Simulation summary

According to LDA, intermetallic Ag₃In (I4/mmm) (+1.6% uniaxial strain along [001]) has a near-Fermi-level density of states (DOS, window half-width ≈ 0.2 eV) of 0.307 states/eV per atom and an average Fermi velocity of 11.99 10⁵ m/s.
According to vdW-DF, MnPtCu2 (P4/mmm) (at 2.5 GPa) has a near-Fermi-level density of states (DOS, window half-width ≈ 0.2 eV) of 0.344 states/eV per atom, an average Fermi velocity of 5.039 10⁵ m/s, a spin polarization near EF of -39.21 % and a largest on-site spin moment of 3.957 Bohr magnetons.
At the r2SCAN level, ZrFeRu4 (F-43m) shows a near-Fermi-level density of states (DOS, window half-width ≈ 0.2 eV) of 1.018 states/eV per atom, a spin polarization near EF of -2.95 % and a largest on-site spin moment of 3.418 Bohr magnetons.
At the WC level, intermetallic Mg₄CuGa (I422) (at 4 GPa) shows a near-Fermi-level density of states (DOS, window half-width ≈ 0.2 eV) of 0.355 states/eV per atom.
At the LDA level, Pt2Pd3 (I4/mmm) shows a near-Fermi-level density of states (DOS, window half-width ≈ 0.2 eV) of 1.943 states/eV per atom.
At the LDA level, rutile niobium dioxide shows a near-Fermi-level density of states (DOS, window half-width ≈ 0.2 eV) of 0.507 states/eV per atom and a ΔE (vs. I41/a phase) of 14.52 meV atom⁻¹.
According to SG4, Ni₃RuGe₂Si₂ (Amm2) has a near-Fermi-level density of states (DOS, window half-width ≈ 0.2 eV) of 0.209 states/eV per atom.
According to LDA, intermetallic Mg₄AuCu₂Al (C2/m) has a near-Fermi-level density of states (DOS, window half-width ≈ 0.2 eV) of 0.287 states/eV per atom.
At the LDA (VWN) level, Ir2CoAl3 (P4/mmm) shows a near-Fermi-level density of states (DOS, window half-width ≈ 0.2 eV) of 0.299 states/eV per atom and a largest on-site spin moment of 0.000 Bohr magnetons.
According to WC, Al₃CuNiPdZr₃ (P6̄) has a near-Fermi-level density of states (DOS, window half-width ≈ 0.2 eV) of 0.618 states/eV per atom.
At the r2SCAN level, Rb₄PtAs₂ (rubidium platinum arsenide) (R3̄m) shows a near-Fermi-level density of states (DOS, window half-width ≈ 0.2 eV) of 0.979 states/eV per atom.
At the WC level, TiVNbN₃ (titanium vanadium niobium nitride) (P3m1) (on the lattice of TiVCrN3) shows a near-Fermi-level density of states (DOS, window half-width ≈ 0.2 eV) of 0.531 states/eV per atom.
At the PBEsol+U level, BaNpO₃ (barium neptunium oxide) (Pm3̄m) (remark: doubtful) shows a near-Fermi-level density of states (DOS, window half-width ≈ 0.2 eV) of 0.701 states/eV per atom, a spin polarization near EF of 100 %, an isotropic shear modulus μ (Hill approximation) of 43.99 GPa, a Hill-averaged Young's modulus of 117.4 GPa, a C11 of 187.1 GPa and a C12 of 83.35 GPa.
According to r2SCAN, Sr₄Zn₃Si (strontium zinc silicide) (Pmm2) has a near-Fermi-level density of states (DOS, window half-width ≈ 0.2 eV) of 0.682 states/eV per atom.
According to r²SCAN+rVV10, Ru4Zn3Sn (I4/mmm) has a near-Fermi-level density of states (DOS, window half-width ≈ 0.2 eV) of 1.328 states/eV per atom.
According to OFR2, HfTe (P63/mmc) has a near-Fermi-level density of states (DOS, window half-width ≈ 0.2 eV) of 0.322 states/eV per atom.